Calculated properties

[r2SCAN+rVV10] K2H7F9 (P1, #1), (101) facet: γ_surf = 0.20 J m-2
[r2SCAN+rVV10] PdLuTe (F-43m, #216), (111) facet: γ_surf = 0.47 J m-2
[r2SCAN+rVV10] PbPd2Cs (P4/nmm, #129), (001) facet: γ_surf = 0.13 J m-2
[r2SCAN+rVV10] AuThGe (P63/mmc, #194), (10-12) facet: γ_surf = 1.27 J m-2
[PBE] BaLiN (P63/mmc, #194), (10-11) facet: γ_surf = 0.01 J m-2
[r2SCAN+D4] YSiCl5 (C2/m, #12), (001) facet: γ_surf = 0.07 J m-2
[r2SCAN] Pt4Er5 (R-3m, #166), (10-17) facet: γ_surf = 1.11 J m-2
[r2SCAN+rVV10] In3RbBr4 (P-1, #2), (10-1) facet (remark: perhaps lowered by a distortion): γ_surf = 0.18 J m-2
[r2SCAN] Os3W2TiN2 (P-3m1, #164), (0001) facet: γ_surf = 2.85 J m-2
[r2SCAN] KHg2-type Al2Sr, (011) facet: γ_surf = 0.65 J m-2
[r2SCAN] RaAl2Ge2 (P-3m1), (10-10) surface: γ_surf = 0.64 J m-2
[r2SCAN] Pd5Mg3 (Pbam, #55), (010) facet: γ_surf = 1.50 J m-2
[r2SCAN+rVV10] CsCe2As3 (P-3m1), (01-12) surface: γ_surf = 0.65 J m-2
[r2SCAN] Al3ZnAs4 (P63mc, #186), (0001) facet, another termination: γ_surf = 0.93 J m-2
[r2SCAN+rVV10] IrRuLa2 (I4/mmm, #139), (001) facet: γ_surf = 1.07 J m-2
[r2SCAN+rVV10] CdNi2La2 (P4/mbm, #127), (100) facet, nonmagnetic calculation: γ_surf = 1.28 J m-2
[r2SCAN+rVV10] InTlAc2 (Pm-3m, #221), (100) facet: γ_surf = 1.08 J m-2
[r2SCAN+rVV10] Ba2SbH (P4/nmm, #129), (001) facet: γ_surf = 0.43 J m-2
[r2SCAN] PdBa2O3 (Immm, #71), (001) facet: γ_surf = 0.50 J m-2
[r2SCAN] AcB4O6N (Pmn21), (101) surface: γ_surf = 0.96 J m-2
[r2SCAN] Ni2LaBaC4 (Amm2, #38), (211) facet, nonmagnetic calculation: γ_surf = 0.98 J m-2
[PBE] body-centered cubic Nb, (321) facet: γ_surf = 2.28 J m-2 [experiment: Nb (Im-3m): mean surface energy = 2.1 J/m² (high temperature, near melting point)]
[r2SCAN] Ir3Sr2Ge (R-3m, #166), (0001) facet, another termination: γ_surf = 0.78 J m-2
[PBE] BeBaSi (P63/mmc, #194), (10-13) facet: γ_surf = 0.69 J m-2